We ran HSE06 hybrid DFT on Al vacancy in Ag2AlBSe4 (space group I-4) and found that its transition level above valence band (+2/+1) is 0.36 eV, its transition level below conduction band (+2/+1) is 2.00 eV, its transition level above valence band (+1/-1) is 0.66 eV, its transition level below conduction band (+1/-1) is 1.71 eV, its transition level above valence band (-1/-2) is 0.93 eV and its transition level below conduction band (-1/-2) is 1.44 eV.

When the (001) facet of Sm$_{3}$Ir (space group Pnma, No. 62) (Ir termination above Sm) is calculated with r2SCAN meta-GGA, the tensile surface stress averaged over directions is -0.3 N/m.

When Cl on S's site in rock-salt MgS (space group Fm-3m) (in the growth that favours it most) is calculated with r2SCAN with HSE06 band edges (remark: further charges may be stable), the formation energy with Fermi level in mid gap is -0.50 eV.

We ran r2SCAN with HSE06 band edges on Ag incorporated on the Cd sublattice in hawleyite (cadmium monosulfide) (remark: further charges may be stable) and found that its transition level above valence band (0/-1) is 0.91 eV and its transition level below conduction band (0/-1) is 1.20 eV. As measured, CdS (P63mc) has a defect level above the valence band of 260 meV, or 0.26 eV (for Ag, acceptor).

We ran r2SCAN meta-GGA on the (10$\bar{1}$1) facet of K$_{8}$Na$_{3}$Tl$_{13}$ (space group R$\bar{3}$m, No. 166) (a half-occupied layer of Na termination above 2 K) and found that its outer atoms move out from slab middle (Na) is 0.09 Å.

When a randomly substituted solid solution of Cu$_{2}$Cd$_{0.25}$Mn$_{0.75}$GeS$_{4}$ (space group Pmn2$_{1}$, No. 31) is calculated with r2SCAN meta-GGA, the volume is 19 Å³ per atom.

When the (111) surface of Pt2PdAl (space group Fmmm) (ending in Pt over PtAl) is calculated with r2SCAN meta-GGA, the surface energy is 1.8 J/m².

When the (110) surface of K4OBr2 (space group I4/mmm) (ending in half a plane of K over K2OBr2) is calculated with r2SCAN+rVV10, the surface energy is 0.3 J/m².

We ran r2SCAN+rVV10 with HSE06 band edges on N incorporated on the O sublattice in C$_{6}$H$_{3}$Cl$_{2}$OTl (space group P2$_{1}$/c, No. 14) (remark: further charges may be stable) and found that its transition level above valence band (0/-1) is 1.86 eV and its transition level below conduction band (0/-1) is 1.92 eV.

When Mo incorporated on the W sublattice complexed with O incorporated on the S sublattice in 2H-tungsten(IV) sulfide (space group P6$_{3}$/mmc, No. 194) is calculated with HSE06 hybrid DFT, the binding energy (positive if they attract) (Mo_W(0) + O_S(0) → Mo_W–O_S(0)) is -0.05 eV.

When Li incorporated on the Ga sublattice complexed with Sn incorporated on the Ga sublattice in wurtzite gallium mononitride (space group P6$_{3}$mc, No. 186) is calculated with HSE06 hybrid DFT (remark: shallow levels aren't counted), the highest stable charge is 1 e and the lowest stable charge is -1 e.

When a N antisite on the Si site in orthorhombic beryllium silicon nitride (space group Pna2$_{1}$, No. 33) (under the most favorable growth conditions for the defect) is calculated with r2SCAN with HSE06 band edges, the formation energy with Fermi level at valence band top (charge +1) is 5.43 eV, the formation energy with Fermi level at valence band top (charge 0) is 8.20 eV, the formation energy with Fermi level at valence band top (charge -1) is 11.79 eV, the formation energy with Fermi level at valence band top (charge -2) is 16.27 eV and the formation energy with Fermi level at valence band top (charge -3) is 21.21 eV.

When F on Te's site in Mg3HgTe4 (space group P-43m) (in the growth that favours it most) is calculated with r2SCAN+rVV10 with HSE06 band edges, the formation energy with Fermi level in mid gap is 1.61 eV.

We ran r2SCAN+U on the (01$\bar{1}$2) facet of MnWF$_{6}$ (space group R$\bar{3}$, No. 148) (F termination above 2 F, from the bulk band edges) and found that its electron affinity is 4.8 eV.

When the (001) facet of hafnium tritelluride (HfTe$_{3}$) (space group P2$_{1}$/m, No. 11) (2 Te termination above Hf) is calculated with r2SCAN+rVV10, the surface energy is 0.2 J/m².

When a missing Al atom in theta-aluminum(III) oxide (space group C2/m, No. 12) is calculated with HSE06 hybrid DFT (remark: v_Al(+2) can rearrange into a lower defect; the host may rearrange around v_Al(+2); the host may rearrange around v_Al(+1)), the transition level above valence band (+2/+1) is 0.08 eV and the transition level below conduction band (+2/+1) is 6.49 eV.